First-principles data

- Co21Al2B6 in Fm-3m: r²SCAN calculated VBM–CBM gap 0.00 eV
- Ca3P2F in #15: r²SCAN calculated VBM–CBM gap 1.48 eV